When Ca2Al3Si (R-3m) is calculated with DFT (r2SCAN), the density is 2.60 g/cm3, the energy relative to the most stable decomposition products is 33 meV/atom, the atomization energy per atom is 3.64 eV atom⁻¹ and the density of states at the Fermi energy is 0.38 per eV per atom.